Calculated properties

crystal, symmetry, system, method, remark, result
"near-interface V_O, amorphous Al2O3 on 1L WSe2", -, "2.1 Å into the amorphous Al2O3 from interface 1, at a site bonded to 3 Al", TASK, one site in one model; shallow levels aren't counted; a lower structure may be missing, stable charge across the gap of monolayer WSe2 2 e
hexagonal vanadium aluminium carbide, P6_3/mmc, "nitrogen interstitial, most stable site, N next to 3 Al and 2 V, N taken from N2 gas", RPBE on rescaled r²SCAN geometries, not checked against measurements, solution energy (without zero-point energy) -0.24 eV; solution energy (with zero-point energy from r2SCAN) -0.20 eV
SiH2Cl2 on hydroxylated SrO-terminated tetragonal SrTiO3(001) with 3.3 μ2-OH (Sr–OH–Sr) and 3.3 lattice OH per nm², -, "coverage 0.83 per nm², reacted: split into SiH2Cl (on O and Sr) and Cl (on Sr), 1 Si-Cl bond opened", r²SCAN+rVV10, "not checked against measurements; the real surface's reconstruction is left out; the surface is metastable, as it has a lower form; other products may be lower", reactive adsorption energy from the gas (negative if exothermic) -2.70 eV
amorphous SiO2 with a surface OH concentration of 4.1 per nm², -, "reaction O-H* + O-TiBr3* → (O)2TiBr2* + HBr (later ligand exchange; following O-H* + TiBr4 → O-TiBr3* + HBr; the grafted Ti is bonded to one O and one OH of the surface), 1.45 nm² cell", ωB97M-V//r²SCAN+rVV10 with a CCSD(T) cluster correction, not checked against measurements; one patch of a glass that a learned potential made, "reaction energy (to the separated products) 0.49 eV; reaction energy (to the adsorbed products, before desorption) 0.18 eV; desorption energy of the gaseous product 0.31 eV"
transition state of the gas-phase ligand metathesis of Pt(CH3)2F4 with Al(CH3)3 yielding Pt(CH3)3F3 and Al(CH3)2F, -, singlet path, ωB97X-D3(BJ), -, Pt-F distance (breaking bond) 2.10 Å; Pt-F Mayer bond order (breaking bond) 0.30; Al-C distance (breaking bond) 2.05 Å; Al-C Mayer bond order (breaking bond) 0.72; Pt-C distance (forming bond) 3.05 Å; Pt-C Mayer bond order (forming bond) 0.31
bare Ir(111), -, "band of the C-H stretch of CH3 bonded to O (the 3rd highest in wavenumber of 3 such; one mode per cell) at the reacting site before the step OMe* + H* → MeOH (earlier: MeOH dissociates at a bond to H), 1.0 nm² cell", GGA-PBEsol, -, mean length of the stretching bonds 1.146 Å
"free-standing ZrO2 slab (parent phase: polar orthorhombic Pca21, orientation: (011), cation layers: 8)", -, "polar axis c, with 1 × (3 O replaced by 2 N) on each face per 38 Å² cell", r²SCAN+rVV10, not checked against measurements; includes the effect of the field from its faces' net charge; the bare film is only metastable, "energy change from the bare film (per 3 O replaced by 2 N, taking up NH3 and giving off H2O, negative if favorable) 4.214 eV"
adsorbed H atom on δ-phase Ni2Si(100) (setting b < a < c) with Ni termination and a precoverage of 5.7 SiCl per nm², -, 1.05 nm² cell, rev-vdW-DF2, -, shortest bond from adsorbate H to surface Ni 1.63 Å
α-AlF3(01-12) with one added AlF3 unit, -, "reaction Al(N2H4)2* + 3 F* → AlF3(N2H4)2(g) at the added Al atom (originally bonded to 5 F), 1.92 nm² cell", ωB97M-V//r²SCAN+rVV10, not checked against measurements; a state may be metastable, desorption energy of the etch product 4.48 eV
pristine AlN (10-10) facet, -, "surface N atom (bonded to 3 Al, and to C of the adsorbate; level with the adsorbate-free surface's top heavy atom) beside intact adsorbed hexafluorobutadiene, coverage 1.08 per nm²", r²SCAN ΔSCF on r²SCAN+rVV10 geometries, "its lab check passed, but had no case like this; at best metastable, as a reacted form is lower", "core-level N 1s binding energy (from the vacuum level of the adsorbate-free surface, calibrated to one measured line) 402.51 eV; core-level N 1s binding-energy shift (relative to the substrate's own line) 1.41 eV; initial-state part of the N 1s shift (relative to the substrate's own line) 0.85 eV; final-state (screening) part of the N 1s shift (relative to the substrate's own line) 0.56 eV"
one adsorbed Cl atom on an Au(111) substrate, -, -, r²SCAN+rVV10, not checked against measurements, adsorption energy from the free atom (negative if bound) -2.692 eV
one Cl atom on free-standing monolayer h-BN with a four-atom hole (one N and its three neighbours) whose 6 rim atoms each carry one H, -, -, r²SCAN+rVV10, the atom probably desorbs more easily than it passes, zero-point correction to the barrier to pass through the sheet from where it lands 0.01 eV
reaction Hf(N(CH3)2)3(NH2)* + H* → Hf(N(CH3)2)2(NH2)* + HN(CH3)2* on Hf/N-terminated HfN(100), -, -, r²SCAN+rVV10//rev-vdW-DF2, the same calculation in rev-vdW-DF2 missed its lab check; a much lower path may exist, activation barrier from the separately adsorbed reactants 2.65 eV
a-Ga-Zn-O (cation ratio Ga:Zn = 1:1), -, "H atom (of a hydroxyl; nearest O at 0.966 and 2.74 Å; its O has Ga at 1.88 Å (which has 4 O), Zn at 2.00 Å (5 O)) at interstitial H (charge +1; as a hydroxyl; nearest metals Ga at 2.4 Å, Zn at 2.4 Å, Ga at 3.0 Å, Zn at 3.1 Å and Zn at 3.5 Å)", LAK on r²SCAN geometries, "such values missed their lab check, which had only other elements; a learned potential made the glass", quadrupole coupling C_Q of ²H 0.306 MHz; field-gradient asymmetry η 0.06
"InMe3 adsorbed on Co(0001), with a full layer of H in fcc hollows", -, "coverage 1.19 per nm², intact", r²SCAN+rVV10, -, shortest nonbonded distance from adsorbate In to surface Co 3.72 Å; largest change in In-C bond length on adsorption 0.012 Å
amorphous GeS2, -, "reaction Ge-S + H2 → Ge-H + H-S of one molecule with one Ge-S bond, at one 2.26 Å bond picked as typical, with the attacked Ge bonded to 4 S, and the leaving S to 2 Ge at an angle of 83° to the bond, at the transition state", r²SCAN+rVV10, a learned potential made the glass, imaginary wavenumber with the rest of the glass held still 600 cm-1; distance from the attacked Ge to the leaving S 3.31 Å; distance from the attacked Ge to the molecule's attacking H 2.03 Å; distance from the molecule's attacking H to the transferred H 0.81 Å; distance from the leaving S to the transferred H 2.10 Å